Computed values

Within TASK, Sn_Ga near the a-Al2O3/a-InGa3Zn2O8 interface (a-InGa3Zn2O8 side of interface 1, d = 2.2 Å) (remark: one site in one model; shallow levels aren't counted) is found to have a stable charge state q for any E_F in the a-InGa3Zn2O8 gap of 1 e.

Within r2SCAN, missing O atom near the interface of amorphous HfO2 with amorphous InGa3Zn2O8 (a-HfO2 side of interface 2, d = 0.1 Å) (remark: one site in one model; shallow levels aren't counted; the defect moves or rebonds away from this site; a lower structure may be missing) is found to have a stable charge state q for any E_F in the a-InGa3Zn2O8 gap of 2 e.